Simulation summary

r²SCAN+rVV10 predicts that α-PbO in P4/nmm has a lead electric field gradient (V$_{zz}$) of -25.2 ×10²¹ V/m², an EFG asymmetry parameter η at the Pb site of 0.00, an oxygen electric field gradient (V$_{zz}$) of -0.18 ×10²¹ V/m², an EFG asymmetry parameter η at the O site of 0.00, an abs(C$_{Q}$) for O of 0.112 MHz and a frequency of the uppermost O NQR line of 0.033 MHz.